ScCoTiSi$_{2}$ (C2/m), (010) surface, 3.9 Å thick layer / hybrid DFT (HSE06) / density of states within about 0.2 eV of the Fermi level: 0.436 states/eV per atom